DFT results

Calculations on a Ga_Sn center in Li2Sn2Se3 in P-1, no. 2 (1 in 10) with r2SCAN yield a ΔE_sub of 0.63 eV. With optB88-vdW, we obtain for Bi substituting for Sb in Zr3Ti3GaSb2 in P-62m (1 in 6) (remark: doubtful: it includes the strain energy of another functional's geometry) a ΔE_sub of 1.01 eV. Calculations on a Sc_Nb center (site 2 of 3) in Nb5Ir4Zn in P4/mmm, no. 123 (1 in 20) with BEEF-vdW (remark: doubtful: it includes the strain energy of another functional's geometry) yield a ΔE_sub of -0.07 eV. With r2SCAN+D3(BJ), we obtain for N substituting for O in LaYO3 in P-6m2 (1 in 18) a ΔE_sub of 5.37 eV. Calculations on a Bi_Hg center (next to 4 Te) in Hg2Zn5Se2Te5 in P1, no. 1 (1 in 4) with PBEsol+D3(BJ) (remark: doubtful: it includes the strain energy of another functional's geometry) yield a ΔE_sub of 1.31 eV. With LDA, we obtain for a Ge_As center (6-fold site) in Zn4As2Se in Cmcm, no. 63 (1 in 8) (remark: doubtful: it includes the strain energy of another functional's geometry) a ΔE_sub of 1.16 eV. Calculations on a Ba_Rb center in ordered Cs0.75Rb0.25Br in I4/mmm, no. 139 (1 in 5) with optB88-vdW (remark: doubtful: it includes the strain energy of another functional's geometry) yield a ΔE_sub of 1.03 eV. Calculations on a Cl_Te center in WSTe in P-6m2, no. 187 (1 in 8) with rVV10 yield a ΔE_sub of -0.91 eV. With PET-MAD-S 1.6 (machine-learned potential), we obtain for a Cd_Li center (site 1 of 3) in Li2PtO3 in C2/m, no. 12 (1 in 12) a ΔE_sub of 2.39 eV. With MS-B86bl, we obtain for a Ga_Si center in Ti4Si2CN in P-3m1, no. 164 (1 in 8) (remark: doubtful: it includes the strain energy of another functional's geometry) a ΔE_sub of -0.08 eV. With PBEsol, we obtain for an O_N center in Al3NP2 in Imm2, no. 44 (1 in 9) a ΔE_sub of -1.90 eV. With r2SCAN+D4, we obtain for a P_S center (site 2 of 2) in In5GaSe4S2 in P3m1, no. 156 (1 in 6) a ΔE_sub of 2.07 eV. With optPBE-vdW, we obtain for Se substituting for Sb (site 1 of 4) in In3AlAs2Sb2 in Cm (1 in 8) (remark: doubtful: it includes the strain energy of another functional's geometry) a ΔE_sub of -0.60 eV. Calculations on a Pd_Cu center in delafossite CuInO2 (1 in 7) with HSE06 (remark: doubtful: it includes the strain energy of another functional's geometry) yield a ΔE_sub of 0.96 eV. Calculations on a C_S center (4-fold site) in V3S4 in P63/m, no. 176 (1 in 16) with HSE06 yield a ΔE_sub of 3.42 eV. With r2SCAN, we obtain for a Cr_Cu center (4-fold site) in alpha-Cu3V2O8 in P-1, no. 2 (1 in 6) a ΔE_sub of -2.34 eV. Calculations on a Ni_Cr center in V7Cr in I4/mmm, no. 139 (1 in 4) with r2SCAN yield a ΔE_sub of -0.91 eV. Calculations on a Rh_Ir center in CrFe4Ir in F-43m, no. 216 (1 in 4) with r2SCAN yield a ΔE_sub of 0.12 eV. With HSE06, we obtain for a Ge_Ga center in Sr3Ir4Ga4 in I-42m, no. 121 (1 in 12) a ΔE_sub of -0.26 eV. With PBEsol, we obtain for W substituting for Si in Mg2SiO4 in Cmc21 (1 in 10) (remark: doubtful: the run may have ended in a false, metastable or unconverged electronic or spin state) a ΔE_sub of 4.00 eV. Calculations on a Cu_Si center in TbNi2Si2 in I4/mmm, no. 139 (1 in 10) with PBEsol yield a ΔE_sub of 2.09 eV. With vdW-DF-C09, we obtain for an As_P center in cristobalite-type PNO in I212121, no. 24 (1 in 12) (remark: doubtful: it includes the strain energy of another functional's geometry) a ΔE_sub of 3.58 eV. With PBEsol, we obtain for a P_Te center in CsTe in Pbam, no. 55 (1 in 16) a ΔE_sub of 1.83 eV. With HSE06, we obtain for a Mn_Cu center (site 2 of 3) in TiCu3Zn4 in P4/mmm, no. 123 (1 in 12) (remark: doubtful: it includes the strain energy of another functional's geometry) a ΔE_sub of 1.40 eV.